First-principles data

Ti₆PtAl [Pm3̄] / r²SCAN / crystal density: 6.519 g/cm3 / average nearest-neighbour interatomic distance: 2.563 Å / lattice parameter a: 5.062 Å / average nearest-neighbor distance at the 14-coordinate Ti site: 2.942 Å
Bi₄Te₃ [R3̄m] / r²SCAN+D3(BJ) / crystal density: 8.255 g/cm3 / average nearest-neighbour interatomic distance: 3.088 Å / lattice parameter a: 4.441 Å / c-axis lattice parameter: 86.12 Å / average distance from the Te site to its first coordination shell: 3.164 Å; vs experiment: Bi4Te3 (pilsenite, R-3m): density = 8.45 g/cm³
NbSn₃S₇Se [P3m1] / r²SCAN+rVV10 / crystal density: 4.615 g/cm3 / average nearest-neighbour interatomic distance: 2.559 Å / lattice parameter a: 3.616 Å / c-axis lattice parameter: 23.90 Å / average nearest-neighbor distance at the 6-coordinate Nb site: 2.526 Å
LiSrAs [P6̄m2] / r²SCAN / crystal density: 3.884 g/cm3 / average nearest-neighbour interatomic distance: 2.803 Å / lattice parameter a: 4.393 Å / c-axis lattice parameter: 4.335 Å / average nearest-neighbor distance at the 3-coordinate As site: 2.536 Å